Computed values

DFT (r2SCAN) predicts that Ni$_2$CoGa Heusler alloy has an energy of formation of -0.17 eV/atom.